Simulation summary

crystal  symmetry  case  functional  calculated largest eigenvalue gap in the neighborhood of the Fermi level [eV]  calculated electronic gap between occupied and empty levels [eV]  measured
Nb2GeO6  Cc  Bi substituting for Nb (site 1 of 2), 25% Bi  HSEsol  1.394  1.394  -
In3Al2AsSb4  C2  neutral In-on-Sb antisite (next to 1 Al and 3 In), 30-atom cell  HSE06  0.476  0.079  -
Mg2Zn5Te7  Imm2  neutral Te vacancy (site 4 of 4), 28-atom cell  PBEsol  1.478  1.478  -
rock-salt barium oxide  -  Gd_Ba center, 1 in 16  PBEsol+SOC  1.635  0.000  undoped BaO (rocksalt, Fm-3m): band gap 4.0 eV